Simulation summary

δ-hafnium(III) nitride was studied in r2SCAN, Reuss's bound at 300 K, where its Reuss bulk modulus at 300 K by r2SCAN equals 272.7 GPa. Experimentally, it has a bulk modulus of 306 GPa (rock salt).
Ba3In2O6 (I4/mmm) was studied in r2SCAN, Reuss's bound at 300 K, where its Reuss bulk modulus at 300 K by r2SCAN equals 94.2 GPa.
Within r2SCAN, Reuss's bound at 300 K, HfMoGe (Pnma) is found to have a Reuss bulk modulus at 300 K by r2SCAN of 181.9 GPa.
Within r2SCAN, Reuss's bound at 300 K, Zr2TiC3 (P-3m1) is found to have a Reuss bulk modulus at 300 K by r2SCAN of 229.1 GPa.